DFT results

the gas-phase protolysis WO2Cl2 + CH3OH → WO2(CH3O)Cl + HCl by transition-state theory with Eckart tunneling on ωB97M-V//ωB97X-D3(BJ) (remark: this method missed its lab check on rates) => common logarithm of the limiting high-pressure reaction probability per collision at 100 °C -7.9, common logarithm of the limiting high-pressure reaction probability per collision at 200 °C -7.3, common logarithm of the limiting high-pressure reaction probability per collision at 300 °C -6.9, common logarithm of the limiting high-pressure reaction probability per collision at 400 °C -6.6
gas-phase conversion of BCl3 to BCl2NHN(CH3)2 via protonolysis by (CH3)2NNH2 with release of HCl by transition-state theory with Eckart tunneling on ωB97M-V//ωB97X-D3(BJ) (remark: this method missed its lab check on rates) => common logarithm of the limiting high-pressure reaction probability per collision at 100 °C -6.9, common logarithm of the limiting high-pressure reaction probability per collision at 200 °C -6.7, common logarithm of the limiting high-pressure reaction probability per collision at 300 °C -6.5, common logarithm of the limiting high-pressure reaction probability per collision at 400 °C -6.3
TiN (100), bare, reaction Hf(NMe2)4 → C8H23HfN4* + H* (by C-H scission, on the surface's metal atoms; Hf(NMe2)4 = tetrakis(dimethylamido)hafnium) at a full inhibitor layer of aniline (bound by aniline → C6H6N* + ½ H2; 4.5 per nm²), 1.78 nm² periodic slab, gas held at 10 Pa by transition-state theory on optB88-vdW//r2SCAN+rVV10 (remark: not checked against measurements; from a constrained structure, not a true saddle; with estimated vibrations) => log10 γ (γ = reaction probability per collision) at 250 °C -35.8
gas-phase oxidative addition RhCp + CH3OH → RhH(CH3O)Cp by transition-state theory with Eckart tunneling on ωB97M-V//ωB97X-D3(BJ) (remark: this method missed its lab check on rates; needs a change of spin, so may be far slower; may be far slower at low pressure) => log10 P_rxn (per collision, singlet channel, T = 100 °C, high-pressure limit) -8.0, log10 P_rxn (per collision, singlet channel, T = 200 °C, high-pressure limit) -7.6, log10 P_rxn (per collision, singlet channel, T = 300 °C, high-pressure limit) -7.2, log10 P_rxn (per collision, singlet channel, T = 400 °C, high-pressure limit) -6.9
a-Al2O3 with a surface OH coverage of 7.2 per nm², reaction O-H* + Hf(OiPr)4 → O-Hf(OiPr)3* + iPrOH (Hf(OiPr)4 = tetraisopropoxohafnium), 2.22 nm² periodic slab, gas held at 10 Pa by transition-state theory on rev-vdW-DF2//r2SCAN+rVV10 (remark: this method missed its lab check on sticking probabilities; a higher saddle may lie on the way; an upper limit; no saddle was found; one patch of a glass that a learned potential made; the slab has a lower form) => log10 γ (γ = reaction probability per collision) at 250 °C 0.0
bare molybdenum(110), reaction MoCl5 → MoCl4* + Cl* at a full inhibitor layer of pyridine (bound by pyridine → C5H4N* + ½ H2; 4.6 per nm²), less one molecule per cell,, 1.54 nm² periodic slab, gas held at 10 Pa by transition-state theory on r2SCAN+rVV10 (remark: not checked against measurements; an upper limit; with estimated vibrations) => log10 γ (γ = reaction probability per collision) at 400 °C 0.0
ligand-exchange pathway from GeCl4 + Al(CH3)3 to GeCl3CH3 + Al(CH3)2Cl in the gas phase by transition-state theory with Eckart tunneling on ωB97M-V//ωB97X-D3(BJ) (remark: not checked against measurements) => common logarithm of the limiting high-pressure reaction probability per collision at 100 °C -12.7, common logarithm of the limiting high-pressure reaction probability per collision at 200 °C -11.2, common logarithm of the limiting high-pressure reaction probability per collision at 300 °C -10.2, common logarithm of the limiting high-pressure reaction probability per collision at 400 °C -9.5
gas-phase protolysis WH2Cp2 + N2H4 → WH2(NH2NH)Cp + CpH by transition-state theory with Eckart tunneling on ωB97M-V//ωB97X-D3(BJ) (remark: this method missed its lab check on rates) => common logarithm of the limiting high-pressure reaction probability per collision at 100 °C -26.9, common logarithm of the limiting high-pressure reaction probability per collision at 200 °C -22.4, common logarithm of the limiting high-pressure reaction probability per collision at 300 °C -19.4, common logarithm of the limiting high-pressure reaction probability per collision at 400 °C -17.2
gas-phase reaction Ru(C2H5)Cp(CO)2 + HOSiH2OSiH2OH → Ru(OSiH2OSiH2OH)Cp(CO)2 + C2H6, second reactant: a molecular model of a pair of neighbouring silanols; surface modeled: silica by transition-state theory with Eckart tunneling on ωB97M-V//ωB97X-D3(BJ) (remark: not checked against measurements; a proton relay through the neighboring OH wasn't searched, and can be far lower; a lower saddle may exist) => common logarithm of the limiting high-pressure reaction probability per collision at 100 °C -25.0, common logarithm of the limiting high-pressure reaction probability per collision at 200 °C -21.3, common logarithm of the limiting high-pressure reaction probability per collision at 300 °C -18.9, common logarithm of the limiting high-pressure reaction probability per collision at 400 °C -17.2
bare tungsten(110), reaction MoOCl4 → MoOCl3* + Cl* at a full inhibitor layer of 3-hexyne (bound by hexyne → C6H9* + ½ H2; 3.4 per nm²), less one molecule per cell,, 1.48 nm² periodic slab, gas held at 10 Pa by transition-state theory on optB88-vdW//r2SCAN+rVV10 (remark: not checked against measurements; from a constrained structure, not a true saddle; with estimated vibrations) => log10 γ (γ = reaction probability per collision) at 400 °C 0.0
gas-phase reaction MoH2Cp2 + C6H5OH → MoH(OC6H5)Cp2 + H2, second reactant: a molecular model of a phenolic hydroxyl; surface modeled: an oxidised carbon mask, or a resist by transition-state theory with Eckart tunneling on ωB97M-V//ωB97X-D3(BJ) (remark: not checked against measurements) => common logarithm of the limiting high-pressure reaction probability per collision at 100 °C -29.6, common logarithm of the limiting high-pressure reaction probability per collision at 200 °C -24.5, common logarithm of the limiting high-pressure reaction probability per collision at 300 °C -21.3, common logarithm of the limiting high-pressure reaction probability per collision at 400 °C -18.9
bare ruthenium(0001), reaction RuO4 → RuO3* + O* at a full inhibitor layer of butyl(dimethylamino)dimethylsilane (bound by SiMe2(nBu)(NMe2) → SiC8H20N* + ½ H2; 1.9 per nm²), less one molecule per cell,, 1.57 nm² periodic slab, gas held at 10 Pa by transition-state theory on rev-vdW-DF2//r2SCAN+rVV10 (remark: not checked against measurements; an unconfirmed saddle; with estimated vibrations) => log10 γ (γ = reaction probability per collision) at 250 °C 0.0